{"compound": "cubic RuSi (ruthenium monosilicide)", "space_group": "Pm-3m", "system": "cadmium diffusing by the vacancy mechanism, substitutional on the Ru site, paired with V_Ru", "method": "PBEsol on r²SCAN geometries", "remark": "not checked against measurements; may not be converged with the cell's size", "solute–vacancy binding enthalpy at 0 K (positive when the pair is bound) [eV]": 0.30}
{"compound": "BN", "space_group": "F-43m", "system": "C on B's site next to a vacancy of B, charge -1, spin 1/2, about Cs symmetry, nucleus: N with 4 B at 1.56 to 1.59 Å, 2.44 Å from the atom with the most spin, mean of 2 alike", "method": "HSE", "a_iso(¹⁴N) [MHz]": 8.12, "axial part b of the ¹⁴N hyperfine interaction (A∥ = a_iso + 2b) [MHz]": 2.58, "¹⁴N quadrupole coupling constant e²qQ/h [MHz]": 0.16, "EFG asymmetry parameter η": 0.18, "integrated spin magnetization in the atom's Voronoi volume [electrons]": 0.040, "Ns↑ − Ns↓ in the atom's PAW sphere [electrons]": 0.003}
{"compound": "the gas-phase protolysis Hf(CH3O)2(OH)2 + H2O → Hf(CH3O)(OH)3 + CH3OH", "method": "CCSD(T)//ωB97X-D3(BJ)", "remark": "the same calculation in ωB97M-V missed its lab check on transition metals' reaction enthalpies", "reaction enthalpy ΔHr (298 K) [kJ mol⁻¹]": 10.7}
{"compound": "cyclo-CCHCH2CHCCHCH2CH adsorption structure on Pt(111)", "method": "optB88-vdW//rev-vdW-DF2", "remark": "the same calculation in rev-vdW-DF2 missed its lab check", "formation energy referenced to gas-phase CH4 and H2 [eV]": 7.39}
{"compound": "Al2O3/4H-SiC(0001) interface", "system": "O atom (bonded to 1 H at 0.96 Å and 2 Al at 1.82 to 1.98 Å; bonded to the added H; 3.2 Å into the amorphous Al2O3 from the interface at the Si face (0001) of 4H-SiC) at interstitial H (charge +1; 4.0 Å into the amorphous Al2O3 from the interface at the Si face (0001) of 4H-SiC) in a stack", "method": "HSE06 ΔSCF", "remark": "atoms' shifts narrowly missed their lab check; one small model of the interface", "O 1s CLS vs. the same atom with the defect absent [eV]": 3.61}
{"compound": "bare Cu(111)", "system": "Co atom (bonded to 4 C, and to 3 Cu of the surface; one of 2 alike) of intact adsorbed dicobalt hexacarbonyl tert-butylacetylene, coverage 0.67 per nm²", "method": "r²SCAN on r²SCAN+rVV10 geometries", "remark": "partly dissociated, with a bond stretched by over 18%", "initial-state Bader charge of Co (no core hole) [e]": 0.47, "Bader charge of Co with the core hole (hole charge included) [e]": 0.35, "change in adsorbate Bader electron population from the ground state to the core-hole state (overestimates electron transfer)": 0.89, "CLS_max − CLS_min for Co 2p3/2 over like atoms (initial state) [eV]": 0.08}
{"compound": "Si(100)-(2×1), with one H on each dimer atom, after 6.8 exchanges per nm² of H for F", "system": "one impact of a neutral 25 eV Ar atom, incident along the normal, aimed at a point 0.1 Å from the highest Si atom, on a line that passes 0.59 Å from F 1.5 Å above the top and 0.10 Å from Si at the top, slab at 0 K, at the moment of the greatest force on the projectile", "method": "RPBE on r²SCAN geometries", "remark": "not checked against measurements; one trajectory, not a mean", "potential energy referenced to the undisturbed surface and a distant projectile [eV]": 8.89}
{"compound": "AlN (aluminum nitride)", "system": "rhenium-on-aluminum substitution, μ_tot(q = +4) = 0 μB, μ_tot(q = +3) = 1 μB", "method": "HSE", "remark": "an unsure charge correction; such barriers missed their lab check, and real ones can be far lower", "Eb,p (classical, CC diagram, q = +3 before capture) [eV]": 0.14, "Marcus activation energy for hole capture by the defect in charge state +3 [eV]": 0.14}
{"compound": "third intermediate in the aqueous oxidation of the Cd-Te bond of Cd(OH)(H2O)2-TeH (a cluster model of CdTe) by H2O2", "system": "3 further explicit waters, etchant at 1 mol/L, multistep oxidation; at this point: with the bond whole and a new group other than water on the metal after the oxidant has split", "method": "B3LYP-D4/C-PCM", "Cd(central)–Te(leaving) bond length [Å]": 2.801}
{"compound": "reaction Ir(acac)(CO)2* → Ir(CH3C(O)CC(CH3)O)(CO)2* + H* on Ir(211) precovered with 1.6 acac per nm²", "system": "1.82 nm² cell, acac: acetylacetonate", "method": "harmonic transition-state theory on RPBE//rev-vdW-DF2", "remark": "the layer rearranges into a higher form than its reference, and a lower one may exist; the layer has a lower arrangement that the search missed; the search may have missed a lower arrangement of the layer; may be too fast, as any rise to the separated fragments isn't counted", "log10(kf/s⁻¹) at 200 °C": 13.0, "log10(kf/s⁻¹) at 300 °C": 13.1, "log10(kf/s⁻¹) at 400 °C": 13.1}
{"compound": "Ga-Zn-O in the amorphous phase (Ga:Zn at. ratio 2:1)", "system": "O atom (bonded to 2 Ga and 1 Zn; 3.01 Å from the defect) at interstitial H (charge -1; as H on metal; nearest metals Ga at 1.6 Å, Ga at 2.5 Å, Zn at 2.6 Å, Ga at 2.9 Å and Ga at 3.1 Å)", "method": "r²SCAN", "remark": "not checked against measurements; a learned potential made the glass; usually not the lowest form at this charge; without the cell's charged background, about 0.2 eV higher per unit of positive charge; with the core hole its sign may differ", "O 1s XPS binding energy shift (initial-state approximation) referenced to the mean of all O sites in the defect-free film [eV]": 0.20, "defect-induced initial-state shift in the O 1s binding energy of the same atom [eV]": -0.07}
{"compound": "cleavage of the Hf–O bond by aqueous HF2⁻ in the HfF3-OHf(OH)3 cluster model of HfO2", "system": "1 M etchant, 3 more waters treated explicitly, bond from the metal to the incoming group forms first", "method": "r²SCAN-D4/SMD//B3LYP-D4", "remark": "this method missed its lab check; includes the metal's uptake of water; the metal may hold too few waters; forms with a further bridge, which can be much lower, were left out", "Gibbs free energy of the product complex relative to the separated reactants at 25 °C [kJ mol⁻¹]": -186.6}
{"compound": "α-alumina", "system": "gallium-on-aluminum substitution adjacent to a vacant oxygen site, spin-polarized, total moment 0 μB at charge state +2 and 1 μB at charge state +1, not the lowest-energy structure but a metastable one at charge state +2", "method": "r²SCAN", "remark": "one charge is never the lowest (negative U)", "mass-weighted structural difference ΔQ = (Σ mi ΔR_i²)^½ between charge states +2 and +1 [amu^½ Å]": 2.79, "maximum displacement of any atom between the q = +2 and q = +1 geometries [Å]": 0.29}
{"compound": "hydroxylated m-ZrO2(-111) with 4.5 bridging OH/nm²", "system": "band of the bend of OH bonded to Hf and Zr (mixed with the bend of OH bonded to Zr; the 3rd highest in wavenumber of 3 such; one mode per cell) at the reacting site after the step O-HfCl3* + H2O → O-HfCl2(OH)* + HCl (earlier: HfCl4 binds at O-H and loses Cl as HCl), supercell cross-section 1.3 nm²", "method": "r²SCAN+rVV10", "remark": "such values missed their lab check in r2SCAN+rVV10; the product may have lower forms", "harmonic vibrational wavenumber ν̃ [cm-1]": 648, "harmonic wavenumber after deuteration (H → D) [cm-1]": 497}
{"compound": "vacant As site close to the coherent, pseudomorphic Al0.25Ga0.75As/GaAs(001) interface", "system": "distance from interface 1 into GaAs = 9.2 Å, 4 bonds to Ga", "method": "HSE", "remark": "one site in one model; the defect moves or rebonds away from this site; this method missed its lab check", "isotropic Ga-69 hyperfine coupling constant of the atom with the largest spin density, charge state -2 [MHz]": -151.8}
{"compound": "CF4 on fluorinated cubic bixbyite Y2O3(111) with F_br at 3.1 nm⁻²", "system": "molecular adsorption, coverage 0.52 nm⁻²", "method": "r²SCAN+rVV10", "remark": "not checked against measurements", "adsorption energy E_ads (negative = exothermic) [eV]": -0.46}
{"compound": "gaseous CHI", "system": "name: iodomethylene", "method": "binary-encounter-Bethe (BEB) theory on G0W0 levels//ωB97X-D3(BJ)", "remark": "not checked against measurements; a ground state's spin is unsure", "electron energy at which the ionization cross section peaks [eV]": 59}
{"compound": "orthorhombic TiSi2 (titanium disilicide)", "space_group": "Cmcm", "system": "P bound to the Si vacancy, lowest-energy Si site, P coordinated by 2 Si and 6 Ti, vacancy formation energy included, P from PH3 with H2 released, Si referenced to the pure element", "method": "RPBE on rescaled r²SCAN geometries", "remark": "not checked against measurements", "solution energy without ZPE correction [eV]": 0.15, "zero-point-corrected dissolution energy (zero-point term from r²SCAN) [eV]": -0.02}
{"compound": "4H-silicon carbide", "system": "chlorine-on-carbon substitution adjacent to an interstitial fluorine atom, at a hexagonal (h) C lattice site, total spin moment 0 μB in the 0 charge state and 1 μB in the -1 charge state, a metastable rather than ground state in the 0 charge state", "method": "DD-r²SCAN", "remark": "a lower electronic state was found; such values missed their lab check", "E_opt (vertical), electron photoionization to the conduction band from charge -1 [eV]": 1.13, "vertical luminescence energy for valence-band hole capture, initial defect charge -1 [eV]": 2.37}
{"compound": "tetragonal RuO2 (ruthenium dioxide)", "space_group": "P42/mnm", "system": "rutile-type, pulled along [001] with all other stress components at zero", "method": "r²SCAN", "minimum eigenvalue of the acoustic tensor at 10% tensile strain [GPa]": 19.6, "minimum eigenvalue of the acoustic tensor at 12.5% tensile strain [GPa]": 19.1}
{"compound": "an extra H atom in amorphous Ru37Ta37N26", "system": "in one cell, at the highest saddle of the easiest endless path, with nearby atoms Ru 1.67, Ta 1.78, Ta 1.81 Å away", "method": "r²SCAN", "remark": "a learned potential made the glass", "imaginary vibrational frequency of H in the fixed host, lowest of three modes [cm-1]": 602, "partial-Hessian vibrational frequency (only the H atom displaced, middle of three modes) [cm-1]": 1741, "hydrogen vibrational wavenumber in the fixed host (highest of three modes) [cm-1]": 2036}
{"compound": "zinc-blende boron arsenide", "system": "antisite arsenic on the boron sublattice adjacent to a silicon-on-boron substitution, energetically preferred configuration in each charge state", "method": "DD-r²SCAN", "remark": "the pair may not be bound; not checked against measurements", "relaxation volume for q = +1, EF at the VBM [Å³]": 32.1, "V_rel (q = +1, EF = CBM) [Å³]": 31.0, "lower bound over defect orientations of the formation energy change per unit tensile biaxial strain in the (001) plane, charge +1, Fermi level at VBM [meV/%]": -464, "upper bound over defect orientations of the formation energy change per unit tensile biaxial strain in the (001) plane, charge +1, Fermi level at VBM [meV/%]": -411, "lowest slope of formation energy vs. tensile strain among defect orientations, uniaxial stress along [110], charge +1, Fermi level at the valence band maximum [meV/%]": -268, "maximum strain derivative of the defect formation energy over orientations, uniaxial tension along [110], charge state +1, Fermi level at the VBM [meV/%]": -189}
{"compound": "tetragonal SrTiO3", "space_group": "I4/mcm", "system": "Re on Ti's site, charge +1, spin 1, about C1 symmetry, nucleus: O with 2 Ti at 1.88 to 2.03 Å and 2 Sr at 2.74 Å, 4.37 Å from the atom with the most spin, mean of 2 alike", "method": "r²SCAN on HSE06 geometries", "remark": "some of the distortion may be the host's own", "CQ(¹⁷O) [MHz]": -0.77, "integrated spin magnetization in the atom's Voronoi volume [electrons]": 0.007}
{"compound": "monoclinic gallium oxide", "system": "calcium-on-gallium substitution adjacent to a germanium-on-gallium substitution, charge +1, spin 1/2, on the Ga site with 4 O at a mean 1.84 Å and the Ga site with 6 O at a mean 2.00 Å, about C1 symmetry, nucleus: Ge with 4 O at 1.73 to 1.77 Å, part of the defect, 4.85 Å from the atom with the most spin", "method": "HSE", "remark": "the isotropic part lacks core polarization", "a_iso(⁷³Ge) [MHz]": 0.10, "⁷³Ge anisotropic hf coupling A_aniso (A∥ = A_iso + 2A_aniso) [MHz]": -0.03}
{"compound": "cubic Ni3Si (trinickel silicide)", "space_group": "Pm-3m", "system": "interstitial sulfur atom, lowest-energy site, S coordinated by 6 Ni and 2 Si", "method": "r²SCAN", "ħω_min of the three S normal modes (frozen host) [meV]": 30, "second-lowest of the three local vibrational mode energies of S (host atoms fixed) [meV]": 42, "vibrational quantum hν of S in a rigid host (stiffest of three modes) [meV]": 61}
{"compound": "scission of the germanium–oxygen bond in Ge(OH)3-OSiH3 (a molecular model for the oxide of SiGe) by H3PO4 in water", "system": "explicit solvation by 2 further H2O, 1 mol dm⁻³ etchant, by an associative mechanism", "method": "ωB97M-V/C-PCM//B3LYP-D4", "remark": "this method missed its lab check", "relative Gibbs energy of the pre-reactive complex (25 °C, separated reactants as zero) [kJ mol⁻¹]": 26.5, "Gibbs free energy of the first transition state (Ge-O bond formation) relative to the separated reactants at 25 °C [kJ mol⁻¹]": 9.0, "G(first intermediate, adduct) − G(separated reactants) at 25 °C [kJ mol⁻¹]": -4.4, "ΔG(separated reactants → adduct Int2) at 25 °C [kJ mol⁻¹]": 36.9, "Gibbs free energy of TS3 (Ge-O bond cleavage) relative to the separated reactants at 25 °C [kJ mol⁻¹]": 33.4, "Gibbs free energy of the product complex relative to the separated reactants at 25 °C [kJ mol⁻¹]": 16.1}
{"compound": "fluorine interstitial in the subsurface region of ZrSi2(021) (Si-terminated)", "system": "axes c < a < b, the most weakly bound atom of an adsorbed layer of 9.8 F atoms/nm² (6 per cell), with the others left on the surface, most stable site up to 2.58 Å deep", "method": "rev-vdW-DF2", "remark": "metastable, as a structure with a displaced host atom lies lower", "maximum host displacement Δr_max due to all F atoms in the cell [Å]": 0.82, "substrate distortion energy E_dist per cell from all fluorine atoms combined [eV]": 3.87}
{"compound": "pristine Al(111)", "system": "band of the bend of CH bonded to two C (mixed with the C-C stretch of CH bonded to two C; bend of CH bonded to two C and Ru; the 3rd highest in wavenumber of 6 such; one mode per cell) at the reacting site after the step RuCp2 → Ru(C5H5)* + C5H5*, supercell cross-section 1.1 nm²", "method": "rev-vdW-DF2", "remark": "such values missed their lab check in r2SCAN+rVV10; the product may have lower forms", "harmonic vibrational wavenumber ν̃ [cm-1]": 1048}
{"compound": "a free-standing (001) film of 6 cation layers cut from α-PbO2-type (Pbcn) TiO2", "system": "indexed on a 4.5 × 5.5 × 4.9 Å cell, 2×1 cell, with 2 HF taken up on each face per 50 Å² cell", "method": "r²SCAN+rVV10", "remark": "not checked against measurements; these methods wrongly put other TiO2 phases below rutile", "energy with respect to bulk rutile (P42/mnm) and gas-phase HF at 0 K [meV per cation]": 43.6, "energy of the parent bulk crystal relative to bulk rutile (P42/mnm) [meV per cation]": -26.6}
{"compound": "β phase of the c(4×4) reconstruction of clean AlAs(001)", "system": "reaction AsH3(g) → AsH2* + H* (dissociative adsorption) at the two atoms of one dimer (bare As and bare As), central dimer of the block, 1.28 nm² supercell", "method": "HSE06-D3(BJ)//r²SCAN+rVV10", "remark": "r2SCAN+rVV10 missed its lab check on barriers; other bonds change too", "Ea,rev [eV]": 0.53}
{"compound": "interstitial H near the interface of SiO2 on relaxed Si0.25Ge0.75(001)", "system": "1.0 Å into the amorphous SiO2 from interface 2, bonded to 1 Ge + 1 Si at charge +1, bonded to 1 Si at charge -1, Fermi level at the VBM of Si0.25Ge0.75, against H2 molecules", "method": "HSE", "remark": "one site in one model; its depth differs with its charge; not checked against measurements", "formation energy, charge state -1 [eV]": 1.94}
{"compound": "gas-phase reaction WO(CH3O)F3 + CH3OH → WO(CH3O)2F2 + HF", "method": "CCSD(T)//ωB97X-D3(BJ)", "remark": "the same calculation in ωB97M-V missed its lab check on transition metals' reaction enthalpies", "reaction enthalpy ΔHr (298 K) [kJ mol⁻¹]": 3.6}